We ran r²SCAN on MoO(P$_{2}$O$_{7}$) in P2$_{1}$/c and found that its formation enthalpy is -2.16 eV atom⁻¹.

When Rb$_{2}$MnZrS$_{4}$ in Fddd is calculated with r²SCAN+rVV10, the formation enthalpy is -1.48 eV atom⁻¹.

When CaPdIn in Pnma is calculated with r²SCAN, the formation enthalpy is -0.77 eV atom⁻¹.

We ran r²SCAN on V$_{2}$Rh$_{3}$Ir$_{3}$ in Pm and found that its formation enthalpy is -0.50 eV atom⁻¹.

When FePd$_{12}$Cu$_{6}$ in R$\bar{3}$ is calculated with r²SCAN, the formation enthalpy is -0.09 eV atom⁻¹.

When SrIr$_{2}$GeSi in I4mm is calculated with r²SCAN, the formation enthalpy is -0.85 eV atom⁻¹.

When K$_{4}$Na$_{2}$Pd(HIO$_{6}$)$_{2}$·8H$_{2}$O in P$\bar{1}$ is calculated with r²SCAN, the formation enthalpy is -1.14 eV atom⁻¹.

When Co$_{4}$Pd$_{2}$Pt in Cmmm is calculated with r²SCAN, the formation enthalpy is 0.02 eV atom⁻¹.

We ran r²SCAN on Zr$_{3}$Rh$_{4}$Si$_{4}$ in Immm and found that its formation enthalpy is -1.10 eV atom⁻¹.

We ran r²SCAN on Hf4AgIn5 in P4/mmm and found that its formation enthalpy is -0.21 eV atom⁻¹.

We ran r²SCAN on FePd$_{8}$Au$_{3}$ in P$\bar{1}$ and found that its formation enthalpy is -0.10 eV atom⁻¹.

When Y₂RuF₂ in No. 139 is calculated with r²SCAN, the formation enthalpy is -2.48 eV atom⁻¹.